Computed values

1. non-crystalline InGaZnO4 formed by cooling at 3 kelvin per picosecond, O atom (neighbours Ga at 1.79 Å (which has 3 O), In at 2.08 Å (6 O), Zn at 2.30 Å (5 O); 3.08 Å from the defect) at an O vacancy (charge +1; the missing O was bonded to 2 In, 1 Ga and 1 Zn; nearest metals Ga at 1.6 Å, Zn at 2.0 Å, In at 2.1 Å, In at 2.5 Å and Zn at 3.3 Å): HSE06 on r2SCAN geometries (remark: a learned potential made the glass; this form is never the stable one in HSE06) Ns↑ − Ns↓ in the atom's PAW sphere 0.002 electrons, p-projected spin density integrated over the atomic PAW sphere 0.072 electrons